* Janus monolayer of TaOClI (NbOI2-type) with Cl facing up and I facing down, polar initial guess, then relaxed: r²SCAN (remark: the same calculation in r2SCAN+rVV10 missed its lab check; it has no polar well) ferroelectric displacement of the metal cations along the M–O chain axis 0.000 Å